First-principles data

SevenNet-0 (machine-learned potential) predicts that VW2N3 (P-6m2) has a volume of 10.0 Å³ per atom.
DFT (LDA) predicts that Mg3SiTe (Pmmm) has a density of 2.940 g/cm³, a mean distance to the nearest neighbour of 2.606 Å, a lattice constant a of 4.238 Å, a lattice constant b of 4.889 Å, a lattice constant c of 6.231 Å and a mean distance from the Mg site to its first shell of neighbours of 2.819 Å.
hybrid DFT (HSE06) gives In2ZrN2S2 (P-6m2) (P = 8 GPa) a calculated band gap of 0.30 eV.
r2SCAN+rVV10 predicts that WMoS3Se (Cm) (biaxially strained by -3% in the (100) plane) has a calculated smallest direct gap of 1.313 eV.
DFT (PBEsol) gives HfZrTi2O8 (Pm) (uniaxial strain ε = +1% along [001]) (remark: doubtful) a hole mass (harmonic mean over directions) of 2.774 m_e.
DFT (PBEsol) gives MgCdZn2O4 (Pm) (remark: doubtful) a hole mass (harmonic mean over directions) of 1.089 m_e.
HSE06@PBE predicts that Ga5AlP6 (C222) (+2.4% biaxial strain in the (001) plane, other dimensions held) has a calculated band gap of 2.13 eV.
DFT (PBE) predicts that ScInGa2O6 (R3) has a mean electron mass of 0.30 electron masses.
DFT (r2SCAN) gives Ba3Sn2TiO9 (P4/mmm) a hole mass (harmonic mean over directions) of 1.813 m_e.
DFT (PBE) gives HfV2C2Si (P3m1) (biaxially strained by -3.6% in the (0001) plane) a strain normal to the (0001) plane of 3.546 %.
PW91 gives TaW (Cmmm) (uniaxial strain ε = +1% along [010]) a density of states within about 0.2 eV of the Fermi level of 0.746 states/eV per atom and a mean Fermi velocity of 6.403 10⁵ m/s.
DFT (PBE) gives VNi15Si4 (P4/mmm) a net moment of 0.00 μB per atom.